{"formula": "Mg₂CdTeSe₂", "sg": "Cmc2₁", "xc": "r2SCAN+rVV10 and r2SCAN", "max. thickness-shear k² [%]": 3.4, "maximum effective transverse piezoelectric coefficient e_31,f [C/m²]": 0.30, "maximum thin-film energy harvesting figure of merit [GPa]": 1.3}
{"formula": "chalcopyrite zinc tin nitride", "xc": "r2SCAN", "max. thickness-shear k² [%]": 2.0, "maximum effective transverse piezoelectric coefficient e_31,f [C/m²]": 0.53, "maximum thin-film energy harvesting figure of merit [GPa]": 2.3}